DFT results

amorphous InGaZnO4 of low density (5.24 g/cm³), O atom (bonded to 2 In and 1 Zn; 2.90 Å from the defect) at an O vacancy holding one H (charge -1; as H on metal; the missing O was bonded to 2 In and 2 Zn; nearest metals In at 1.7 Å, Zn at 1.8 Å, In at 2.1 Å, Zn at 2.3 Å and Ga at 3.4 Å) by LAK on r2SCAN geometries (remark: such values missed their lab check; a learned potential made the glass; it may ionize in a larger cell; metals trap two of the electrons, and in HSE06 such forms are almost never as stable as charge +1) => ¹⁷O C_Q 5.32 MHz